Calculated properties

compound	space group	functional	remark	average lattice thermal conductivity of the isotopically pure crystal at 300 K [W/(m·K)]
ordered Mg$_{0.25}$Hg$_{0.75}$Te	P$\bar{4}$3m, no. 215	DFT (r2SCAN)	doubtful	0.842
ordered Si$_{0.5}$Sn$_{0.5}$	Iba2, no. 45	DFT (r2SCAN)	doubtful; metallic, and in good metals electrons carry most of the heat; the lattice part leaves out scattering by electrons, so may be too high	9.293
C1 Mg1 N2	R$\bar{3}$m, no. 166	DFT (r2SCAN)	doubtful: two programs disagree under PBEsol	28.27
K1 Li2 Sb1	Fm$\bar{3}$m, no. 225	DFT (PBEsol)	doubtful	1.770
ordered Si$_{0.25}$Ge$_{0.75}$C	P$\bar{4}$3m, no. 215	DFT (PBEsol)	doubtful: two programs disagree under PBEsol	286.0
In3GaP4	P-43m	DFT (PBEsol)	doubtful	46.48
O3 S1 Zn4	P$\bar{4}$3m, no. 215	DFT (PBEsol)	-	20.41